r2SCAN meta-GGA run on Ti2CdN (space group P63/mmc) finished: magnetic moment per atom = 0.00 μ_B/atom
r2SCAN meta-GGA run on Pb3Ta2Nb2O13 (space group Pmma) finished: magnetic moment per atom = 0.00 μ_B/atom
r2SCAN+rVV10 run on K2BiTaO6 (space group Fm-3m) finished: magnetic moment per atom = 0.00 μ_B/atom
r2SCAN meta-GGA run on Zr2Nb3Si3 (space group P63/mcm) finished: magnetic moment per atom = 0.15 μ_B/atom
vdW-DF-cx run on PbAcI (space group P-3m1) finished: magnetic moment per atom = 0.00 μ_B/atom
r2SCAN meta-GGA run on BaAmO2 (space group R-3m) finished: magnetic moment per atom = 0.00 μ_B/atom
HSE06+D3 run on ThCdAsN (space group R-3m) finished: magnetic moment per atom = 0.00 μ_B/atom
r2SCAN+rVV10 run on ZnNiF6 (space group P312) finished: magnetic moment per atom = 0.00 μ_B/atom